Crystal	Space group	System	Functional	Remark	Result
AgGa$_5$S$_8$	P$\bar{4}$2m, #111	300 K	DFT-r2SCAN	-	frequency ω at which the normalized cumulative κ$_L$ reaches 50% 59 cm⁻¹; frequency ω at which the normalized cumulative κ$_L$ reaches 90% 117 cm⁻¹
RhSnS	P2$_1$/c, #14	-	DFT-r2SCAN	-	low-frequency dielectric constant 33.8
Y$_3$Co$_2$Ge$_3$	Cmcm, #63	-	DFT-r2SCAN	-	percentage change in lattice constant a for a volume change of 1% 0.26; relative change in lattice constant b (%) for a volume expansion of 1% 0.39; linear strain along c (%) per 1% increase in volume 0.34
AgGaTe$_2$	P$\bar{4}$m2, #115	electrons	r2SCAN with spin–orbit coupling	The undoped crystal's own electrons and holes change the coefficient by 10 μV/K or more up to 10¹⁸ per cm³ at 300 K, up to 10¹⁹ at 600 K and up to 10¹⁹ at 900 K, and the second set's often at heavier doping and lower temperature too. Those values hang on the gap, and on giving electrons and holes the same relaxation time. r2SCAN usually makes a gap too narrow. HSE06 gives these bands a gap of 0.31 eV	thermoelectric power (TEP) at 600 K with doping of 1e+18 per cubic centimetre -110 μV/K; thermoelectric power (TEP) at 600 K with doping of 1e+19 per cubic centimetre -161 μV/K; thermoelectric power (TEP) at 600 K with doping of 1e+20 per cubic centimetre -104 μV/K
Sr$_3$MgSiN$_4$	Pnna, #52	-	DFT-r2SCAN	without LO-TO splitting	highest phonon wavenumber at q = 0 (without LO–TO splitting) 771 cm⁻¹
Ca$_2$AsPO$_7$	Cm, #8	holes	r2SCAN with spin–orbit coupling	-	thermoelectric power (TEP) at 600 K with doping of 1e+18 per cubic centimetre 760 μV/K; thermoelectric power (TEP) at 600 K with doping of 1e+19 per cubic centimetre 562 μV/K; thermoelectric power (TEP) at 600 K with doping of 1e+20 per cubic centimetre 364 μV/K; thermoelectric power (TEP) at 600 K with doping of 1e+21 per cubic centimetre 170 μV/K
orthorhombic SiSe2	Ibam	electrons	r2SCAN with spin–orbit coupling	-	highest power factor normalised by the relaxation time at 300 K 3.9 ×10¹⁰ W/(m K² s); highest power factor normalised by the relaxation time at 600 K 11 ×10¹⁰ W/(m K² s); highest power factor normalised by the relaxation time at 900 K 23 ×10¹⁰ W/(m K² s)
BeZnGe$_2$As$_4$	I$\bar{4}$2m, #121	holes	HSE06 with spin–orbit coupling	-	thermoelectric power (TEP) at 300 K with doping of 1e+18 per cubic centimetre 351 μV/K; thermoelectric power (TEP) at 300 K with doping of 1e+19 per cubic centimetre 192 μV/K; thermoelectric power (TEP) at 300 K with doping of 1e+20 per cubic centimetre 98 μV/K; thermoelectric power (TEP) at 300 K with doping of 1e+21 per cubic centimetre 35 μV/K